Calculated properties

crystal, symmetry, system, functional, remark, result, experimental value
trigonal SnPtS4, "P-3m1, #164", "substitutional As impurity at the S site (next to 3 Pt), 1 in 16", PBE+D3(BJ), doubtful, substitutional energy 0.8 eV, -
zincblende magnesium selenide, "F-43m, #216", "(110)-oriented surface, 8.4 Å film", PBEsol, -, CBM depth below vacuum 3.5 eV, -
NbTaTi2Si4, Pmmm, "neutral Ta vacancy, 32-atom cell", PBEsol, -, N(E) within ~0.4 eV of E_F 0.551 states/eV per atom, -
CaTi2O5, Pmmn, "(010) surface, 17.6 Å film", HSEsol, -, E_vac − E_VBM 7.8 eV, -
wurtzite aluminum nitride, "P63mc, #186", "(11-20)-oriented surface, 4.7 Å film", PBEsol, -, average nearest-neighbour interatomic distance 1.826 Å; separation of the film's two opposite outermost atomic planes 3.116 Å; minimum interatomic distance 1.798 Å, -
trigonal Al6SbP2As3, "P31m, #157", -, PBE+D3(BJ), doubtful: it includes the strain energy of another functional's geometry, ΔE_f -0.4 eV per atom, -
hexagonal Na3Cl2Br, "P-6m2, #187", "neutral Cl antisite on the Br site, 24-atom cell, from the pure elements", MACE-MPA-0 (machine-learned potential), -, defect formation energy -0.4 eV, -
tetragonal Ni3AgIn8, "P422, #89", -, r2SCAN, -, volume 19 Å³/atom, -
FeCoPd, I4mm, -, PBEsol, -, N(E) within ~0.2 eV of E_F 1.021 states/eV per atom; average band velocity magnitude at E_F 2.834 10⁵ m/s; spin polarization around the Fermi energy -67.24 %; highest spin magnetic moment among all atomic sites 2.747 Bohr magnetons, -
triclinic SiGe3N4O2, "P1, #1", -, PBE, -, v_L (polycrystal) 6.454 km/s; transverse sound velocity v_t of the polycrystalline aggregate 3.898 km/s; θ_D from the mean sound velocity 536.2 K, -
AlB2-type titanium diboride, -, "(11-20)-oriented surface, 10.6 Å film", LDA, -, N(E) within ~0.2 eV of E_F 0.456 states/eV per atom, -
hexagonal BaAgAs, "P63/mmc, #194", "substitutional Cd impurity at the Ag site, 1 in 8", r2SCAN, -, calculated energy gap between occupied and unoccupied states 0.000 eV, -
α-quartz germanium dioxide, -, "(0001)-oriented surface, 7.6 Å film", r2SCAN, -, calculated energy band gap 3.4 eV, "bulk GeO2 (hexagonal, quartz type, P3121): band gap = 6.6 eV"
monoclinic zinc metastannate, "C2/m, #12", "(001)-oriented surface, 11.8 Å film", PBEsol, -, E_surf 0.7 J/m², -
Sn3SiO8, Immm, "neutral O vacancy (next to 1 Si), 36-atom cell, from the pure elements", WC, doubtful: it includes the strain energy of another functional's geometry, defect formation energy 3.6 eV, -
tetragonal Ba4Zr2SnPbO12, "I4/mmm, #139", -, HSE06, -, calculated energy band gap 2.2 eV, -
monoclinic lutetium tantalate, "P2/c, #13", -, PBE0@PBE, -, calculated energy band gap 7.0 eV, -
trigonal copper aluminum ditelluride, "P3m1, #156", "substitutional Cl impurity at the Te site (next to 3 Al and 1 Cu), 5.56% Cl", HSE06+D3(BJ), -, calculated energy gap between occupied and unoccupied states 0.456 eV; net magnetic moment of the simulation cell (spin only) 0.990 Bohr magnetons; highest spin magnetic moment among all atomic sites 0.059 Bohr magnetons, -
tetragonal ordered Ba0.1Sr0.1Ca0.8, "P4/m, #83", "neutral interstitial Ca, 30-atom cell", PBE+D3(BJ), -, N(E) within ~0.4 eV of E_F 1.195 states/eV per atom, -
orthorhombic cesium triiodide, "Pnma, #62", "(001)-oriented surface, 10.5 Å film", PBE, -, CBM depth below vacuum 4.1 eV, -
monoclinic Sb4SSe3I4, "Pm, #6", "substitutional P impurity at the Se site (site 2 of 3), 1 in 6", PBE+D3(BJ), -, substitutional energy 1.7 eV, -
MgZnSiS4, Imma, -, MACE-MPA-0 (machine-learned potential), -, volume 19 Å³/atom, -
orthorhombic Nb2V2CN3, "Imm2, #44", "neutral N vacancy (next to 3 Nb and 3 V), 32-atom cell", r2SCAN, -, average displacement of first-nearest-neighbor atoms away from the defect site 0.034 Å; max. displacement of host atoms 0.100 Å, -
orthorhombic Co3Ni3Cd2N2, "Pmmm, #47", -, PBEsol, -, ΔE_f -0.1 eV per atom, -
Pt, Fm-3m, "(110) surface, 5.6 Å film", PBEsol, doubtful: it includes the strain energy of another functional's geometry, E_surf 2.3 J/m², Pt (Fm-3m): mean surface energy = 2.28 J/m² (at the melting point)
orthorhombic CsRb5O6, "Imm2, #44", -, PBE+D3(BJ), -, ΔE_f -1.1 eV per atom, -
rhombohedral NaTaN2, "R-3m, #166", "(11-20)-oriented surface, 4.7 Å film", r2SCAN, -, E_surf 2.3 J/m², -
orthorhombic SrPbTi2O6, "Pmm2, #25", "neutral interstitial O, 30-atom cell, from the pure elements", PW91, doubtful: it includes the strain energy of another functional's geometry, defect formation energy 1.1 eV, -
tetragonal KFe2As2, "I4/mmm, #139", -, LDA, -, N(E) within ~0.2 eV of E_F 0.928 states/eV per atom; spin polarization around the Fermi energy -62.93 %; highest spin magnetic moment among all atomic sites 0.709 Bohr magnetons, -
α-SnO, P4/nmm, "sheet, 3 layers", LDA, -, E_vac − E_VBM 4.6 eV, "SnO (P4/nmm): ionisation energy = 4.65 eV (film, p-type, measured in air, photoelectron spectroscopy in air)"
zincblende Si0.5Ge0.5, -, "(110)-oriented surface, 7.8 Å film, hydrogen-capped", r2SCAN, -, CBM depth below vacuum 3.2 eV, -
tetragonal CoFe3, "P4/mmm, #123", "(110)-oriented surface, 7.9 Å film", PBEsol, -, average nearest-neighbour interatomic distance 2.387 Å; separation of the film's two opposite outermost atomic planes 5.938 Å; minimum interatomic distance 2.342 Å, -